Calculated properties

zinc-blende gallium monophosphide, Ga-site Pt, charge -3, atom: P with 1 Pt at 2.30 Å and 3 Ga at 2.30 to 2.31 Å, 2.3 Å from the defect by PBEsol ΔSCF on r2SCAN geometries (remark: such values missed their lab check, which had only other elements; one k-point can split like atoms by about 0.3 eV) → P 2p core-level shift relative to the perfect crystal -1.08 eV
zinc-blende indium monophosphide (#216), O–Si defect pair (O_P–Si_In), charge 0, atom: P with 1 Si at 2.28 Å and 3 In at 2.58 to 2.62 Å, 2.3 Å from the defect by r2SCAN ΔSCF (remark: such values missed their lab check, which had only other elements; one k-point can split like atoms by about 0.3 eV) → P 2p core-level shift relative to the perfect crystal 0.33 eV, initial-state component of the phosphorus 2p XPS chemical shift, referenced to the defect-free host 0.25 eV, final-state term of the P 2p CLS (referenced to the defect-free bulk) 0.08 eV